First-principles data

According to GGA-PBEsol, N substituting for C (next to 6 Ti) in Ti3TaGa2C2 (P3m1) (1 in 8) has a mean density of states in a window of roughly ±0.4 eV centred on EF of 0.332 states/eV per atom.
According to HSE06 hybrid DFT, monoclinic Cd2ZnSSe2 (Pm, No. 6) has a calculated widest band gap in the vicinity of the Fermi level of 1.665 eV and a calculated energy gap between occupied and unoccupied states of 1.665 eV.
According to r2SCAN+D4, a chlorine substitutional on fluorine (site 1 of 3) in monoclinic CuZnF5 (C2/c, No. 15) (substituted fraction x = 1/20) (remark: not the ground state; doubtful: it includes the strain energy of another functional's geometry) has an energy of substitution of 2.13 eV.
According to r2SCAN meta-GGA, a boron substitutional on nitrogen (site 1 of 6) in triclinic Hf3Zr4CN6 (P1, No. 1) (substituted fraction x = 1/12) has a mean density of states in a window of roughly ±0.4 eV centred on EF of 0.274 states/eV per atom.
At the LC-ωPBE level, triclinic ordered ReS0.5SeTe0.5 (P-1, No. 2) shows a calculated widest band gap in the vicinity of the Fermi level of 6.166 eV and a calculated energy gap between occupied and unoccupied states of 6.166 eV.
At the r2SCAN meta-GGA level, the (010) monoclinic Ga2AlAsSe3 surface (Cm, No. 8) (9.7 Å thick layer) (remark: doubtful: the cell's symmetry or starting geometry may have kept it from a lower structure) shows an EA of 4.04 eV.
At the GGA-PBEsol level, a neutral O interstitial in Cu2In (Cmcm) (36-atom cell, Cu-rich) shows a defect formation energy of -0.91 eV.
According to HSE06 hybrid DFT, the (101) tetragonal CaNi4Sb2 surface (I4/mcm, No. 140) (13.5 Å thick layer) has a mean density of states in a window of roughly ±0.2 eV centred on EF of 0.460 states/eV per atom.
At the HSE06 hybrid DFT level, Zr5NbPt2 (P-4m2) shows a mean density of states in a window of roughly ±0.4 eV centred on EF of 0.635 states/eV per atom.
At the HSE06 hybrid DFT level, a palladium substitutional on copper in orthorhombic Cu2SiS3 (Cmc2_1, No. 36) (substituted fraction x = 1/12) shows a calculated widest band gap in the vicinity of the Fermi level of 1.246 eV, a calculated energy gap between occupied and unoccupied states of 1.246 eV, a total magnetization of the cell of 1 μB and a maximum site-projected spin moment of 0.532 μB. Measurements on undoped Cu2SiS3 (phase not stated) find a band gap of 2.56 eV.
According to PET-OMat-S (machine-learned potential), a neutral nitrogen interstitial in orthorhombic TaWMo2 (Imm2, No. 44) (relative to the pure elements, supercell of 36 atoms) has a defect formation energy of -0.08 eV.
According to r2SCAN+D3(BJ), a silicon substitutional on gallium in hexagonal gallium(II) sulfide (substituted fraction x = 1/16) has a unit cell dimension a of 3.578 Å, a unit-cell parameter c of 15.40 Å, an average distance from the dopant site to its 4 nearest neighbors of 2.254 Å and a per-atom volume change ΔV/V0 of -0.756 %.
According to HSE06 hybrid DFT, the (100) orthorhombic Sr3SiCl2 surface (Immm, No. 71) (12.2 Å thick layer) has a valence band maximum below the vacuum level of 2.60 eV.
According to PET-OMat-S (machine-learned potential), a neutral K vacancy (site 2 of 2) in RbK2LaI6 (R3) (30-atom cell, from the pure elements) has a defect formation energy of 3.22 eV.
According to SG4, Pt substituting for Ag (next to 3 La and 6 Mg) in MgLaAg (P31m) (1 in 9) has a mean density of states in a window of roughly ±0.4 eV centred on EF of 0.967 states/eV per atom.
At the r2SCAN meta-GGA level, a (10-10) thin film of Hf6CuTe2 (thickness t ≈ 13 Å (ordered-cell indices), Zr substitution at the outermost Hf sites) (remark: doubtful: the cells may be in different spin or electronic states, so their differences needn't come from the stated change) shows a workfunction of 3.39 eV.
According to HSE06 hybrid DFT, the (11-20) trigonal Co2AgAl surface (P3m1, No. 156) (6.7 Å thick layer) has a mean density of states in a window of roughly ±0.2 eV centred on EF of 0.225 states/eV per atom, a spin polarization P close to the Fermi level of 2.39 % and a maximum site-projected spin moment of 2.172 μB.
At the HSE06 hybrid DFT level, an indium substitutional on cadmium (site 2 of 2) in monoclinic ordered Cd0.5Zn0.5O (P2, No. 3) (substituted fraction x = 1/6) (remark: doubtful: it includes the strain energy of another functional's geometry) shows an energy of substitution of -0.47 eV.
According to HSE06 hybrid DFT, hexagonal ZrRhGa (P-62m, No. 189) (remark: doubtful: the cell's symmetry or starting geometry may have kept it from a lower structure) has a mean density of states in a window of roughly ±0.4 eV centred on EF of 0.427 states/eV per atom.
According to r2SCAN meta-GGA, the (11-20) rhombohedral ordered ScP0.5As0.5 surface (R-3m, No. 166) (9.4 Å thick layer) has a mean density of states in a window of roughly ±0.2 eV centred on EF of 0.289 states/eV per atom.
At the r2SCAN meta-GGA level, cation-ordered rock salt lithium orthoniobate shows a formation enthalpy of -2.70 eV/atom.
According to GGA-PBEsol, the (10-10) surface of Mg5Cu (P-62m) (18.4 Å film) has a workfunction of 3.45 eV.
According to DD-r2SCANH, monoclinic YScGa2N4 (P2/m, No. 10) has a calculated widest band gap in the vicinity of the Fermi level of 2.680 eV and a calculated energy gap between occupied and unoccupied states of 2.680 eV.
At the PET-OMat-S (machine-learned potential) level, the (100) monoclinic SrAu2Sn2 surface (P2_1/m, No. 11) (9.5 Å thick layer) shows a surface energy per unit area of 0.51 J/m².
At the GGA-PBEsol level, a manganese substitutional on tantalum in L12 TaIr3 (Pm-3m, No. 221) (substituted fraction x = 1/8) (remark: doubtful) shows an energy of substitution of 2.51 eV.
At the r2SCAN meta-GGA level, a neutral native tin interstitial in orthorhombic NiAu4Cu3Sn4 (Pmmm, No. 47) (relative to the pure elements, supercell of 24 atoms) (remark: doubtful: a label or description may not fit the structure that was computed) shows a defect formation energy of 2.40 eV.
At the r2SCAN meta-GGA level, Cd substituting for V in ilmenite-type CuVO3 (R-3) (1 in 8) shows a unit cell dimension a of 5.008 Å, a unit-cell parameter c of 13.94 Å, an average distance from the dopant site to its 3 nearest neighbors of 2.108 Å and a per-atom volume change ΔV/V0 of 2.407 %.
According to r2SCAN meta-GGA, a neutral vacant germanium site in monoclinic Gd2Ge2O7 (gadolinium pyrogermanate) (C2/m, No. 12) (simulation box of 33 atoms) has a total magnetization of the cell of 46 μB and a maximum site-projected spin moment of 6.751 μB.
According to r2SCAN meta-GGA, orthorhombic Sc3ZrN4 (Cmmm, No. 65) has a mean density of states in a window of roughly ±0.4 eV centred on EF of 0.157 states/eV per atom.
At the r2SCAN meta-GGA level, a bismuth substitutional on aluminum (site 1 of 2) in rhombohedral Al4Zr2C5 (R-3m, No. 166) (substituted fraction x = 1/12) shows an energy of substitution of 4.04 eV.
At the WC level, the (010) face of orthorhombic PbS2 (lead(IV) sulfide) (Pnnm, No. 58) (10.5 Å thick layer) shows an EA of 3.59 eV.
According to r2SCAN meta-GGA, the (100) surface of Cs2AuMnBr6 (I4/mmm) (3.9 Å film) has a magnetization M of 0.40 μB/atom.